DFT results

GeOS4V3 (Amm2) was studied in r²SCAN+rVV10, where its total magnetic moment per atom equals 0.00 μB/atom.